First-principles data

orthorhombic ordered W0.25Mo0.75S2 [Pmm2] / rev-vdW-DF2 / reciprocal of the direction-averaged inverse hole effective mass: 0.757 m₀
monoclinic ordered Sn0.2Ge0.8Te [Cm], +2.4% biaxial strain in the (001) plane / DFT (PBE) / reciprocal of the direction-averaged inverse hole effective mass: 0.125 m₀ / elastic strain energy: 7.342 meV atom⁻¹ / mean in-plane stress (negative in compression): 1.454 GPa
orthorhombic NbBiPb2O6 [Amm2], -1% biaxial strain in the (010) plane / DFT (PBE) / reciprocal of the direction-averaged inverse hole effective mass: 0.731 m₀ / elastic strain energy: 0.837 meV atom⁻¹ / mean in-plane stress (negative in compression): -0.742 GPa
orthorhombic TiMgGeO5 [Amm2], +2.4% biaxial strain in the (010) plane, other dimensions held / r2SCAN+rVV10 (remark: doubtful) / reciprocal of the direction-averaged inverse hole effective mass: 2.342 m₀
Al5PAs3Sb [Cm] / r2SCAN meta-GGA / reciprocal of the direction-averaged inverse hole effective mass: 0.363 m₀
orthorhombic ordered CdSe0.2Te0.8 [Imm2] / TPSS / reciprocal of the direction-averaged inverse hole effective mass: 0.183 m₀
trigonal Ti3LaSrLiO9 [P3m1] / DFT (PBEsol) / reciprocal of the direction-averaged inverse hole effective mass: 1.402 m₀
trigonal Zn3Pb3TeS2Se3 [P31m] / GLLB-SC / reciprocal of the direction-averaged inverse hole effective mass: 0.717 m₀
monoclinic ScInO3 [C2/m], on the lattice of InGaO3 / DFT-LDA / reciprocal of the direction-averaged inverse hole effective mass: 2.177 m₀
trigonal Sc2InN3 [P3m1] / DFT (PBEsol) / reciprocal of the direction-averaged inverse hole effective mass: 0.666 m₀
rhombohedral AlGaScInS6 [R3] / DFT (PBEsol) (remark: doubtful) / reciprocal of the direction-averaged inverse hole effective mass: 0.968 m₀
BaSrHfTiO6 [Pmmm] / DFT (PBEsol) (remark: doubtful) / reciprocal of the direction-averaged inverse hole effective mass: 1.278 m₀
WMoO6 [P4cc], -2.25% biaxial strain in the (001) plane, other dimensions held / DFT-LDA (remark: doubtful) / reciprocal of the direction-averaged inverse hole effective mass: 0.965 m₀
rutile TiO2, +3.6% shear strain between [110] and [001] / GFN1-xTB (tight binding) / reciprocal of the direction-averaged inverse hole effective mass: 0.857 m₀ / elastic strain energy: 3.848 meV atom⁻¹ / shear stress: 3.704 GPa; vs expt.: unstrained TiO2 (anatase, I41/amd): hole mass = 0.8 m_e
CaYbMg4Bi4 [C2/m] / DFT (PBEsol) (remark: 4f levels left out) / reciprocal of the direction-averaged inverse hole effective mass: 0.096 m₀
LiNbS3 [R3c], +0.5% biaxial strain in the (0001) plane / DFT (PBE) / reciprocal of the direction-averaged inverse hole effective mass: 0.800 m₀ / elastic strain energy: 0.160 meV atom⁻¹ / mean in-plane stress (negative in compression): 0.441 GPa